DFT results

We ran LDA on trigonal ZrSiC2 (P3m1) (ε_biax = +2% in the (0001) plane, all other strains zero) and found that its energy relative to the unstrained structure is 12.30 meV/atom and its mean in-plane stress σ∥ (positive = tensile) is 7.362 GPa.
When monoclinic LaScHf2O7 (C2) (uniaxial strain ε = +1.6% along [010]) is calculated with CHGNet 0.3.0 (machine-learned potential), the energy relative to the unstrained structure is 0.647 meV/atom and the uniaxial stress (+ tensile, − compressive) is 0.861 GPa.